1. trigonal ordered Cd0.5Zn0.5Te [P3m1, no. 156]: optB86b-vdW calculated band gap 0.64 eV
2. monteponite (cadmium monoxide), -2.25% (110) biaxial strain, out-of-plane dimension fixed: MS2 density of states within about 0.2 eV of the Fermi level 0.156 states/eV per atom, mean Fermi velocity 2.276 10⁵ m/s, energy relative to the unstrained cell 14.03 meV/atom, mean in-plane stress, positive in tension -8.218 GPa
3. Co3RuAl2 [P4mm]: DFT (r2SCAN) net magnetic moment 0.90 μB/atom
4. zincblende indium monophosphide [F-43m, no. 216], shear strain of +2.4% between the [110] and [001] directions: hybrid DFT (HSE06) calculated smallest direct gap 1.305 eV; vs experiment: unstrained InP (zincblende, F-43m): band gap 1.34 eV (300 K)
5. tetragonal hafnium tin oxide Hf3SnO8 [I-42m, no. 121], +1.2% biaxial strain parallel to (001): DFT (PBEsol) energy relative to the unstrained cell 5.196 meV/atom, mean in-plane stress, positive in tension 6.141 GPa
6. rhombohedral Au2CuSn intermetallic [R3m, no. 160], -1% biaxial strain parallel to (10-10): SG4 (remark: doubtful) energy relative to the unstrained cell 0.877 meV/atom
7. KLiCu2Br4 [I222], -1% uniaxial strain along [010]: PBEsol+D3 lowest optical phonon at the zone centre (negative if imaginary) 21.04 cm⁻¹
8. tetragonal potassium cadmium tin sulfide K2CdSnS4 [I-42m, no. 121], pressurized to 3 GPa: hybrid DFT (HSE06) calculated smallest direct gap 3.367 eV